DFT results

Formula; Symmetry; Theory; Remark; Result
ordered Rb0.8K0.2F; I4/m, no. 87; SevenNet-0 (machine-learned potential); -; "VRH shear modulus G 12.89 GPa; Young's modulus (Voigt–Reuss–Hill average) 33.25 GPa; stiffness matrix element C11 44.51 GPa; stiffness matrix element C12 17.72 GPa; stiffness matrix element C13 17.13 GPa; stiffness matrix element C33 44.59 GPa"
Ag3CuAl3; I4mm, no. 107; MACE-MPA-0 (machine-learned potential); doubtful: it relaxed to a cell whose proportions differ from the given one's by over 8%; "VRH shear modulus G 18.06 GPa; Young's modulus (Voigt–Reuss–Hill average) 50.59 GPa; stiffness matrix element C11 112.7 GPa; stiffness matrix element C12 64.76 GPa; stiffness matrix element C13 78.88 GPa; stiffness matrix element C33 93.52 GPa"
AgAlSiTeSe3; P1, no. 1; r²SCAN; -; "VRH shear modulus G 19.04 GPa; Young's modulus (Voigt–Reuss–Hill average) 48.57 GPa; enthalpy of mixing ΔH_mix from the I-4 end members AgAlSiTe4 and AgAlSiSe4 10.34 meV per atom; Voigt-Reuss-Hill Poisson ratio ν_VRH 0.275; v_L (polycrystal) 3.600 km/s; transverse sound velocity v_t of the polycrystalline aggregate 2.004 km/s"
La3Co2Si2N3; I4/mmm, no. 139; PET-OMat-S (machine-learned potential); -; "VRH shear modulus G 74.85 GPa; Young's modulus (Voigt–Reuss–Hill average) 189.7 GPa; stiffness matrix element C11 211.3 GPa; stiffness matrix element C12 89.10 GPa; stiffness matrix element C13 88.92 GPa; stiffness matrix element C33 275.0 GPa"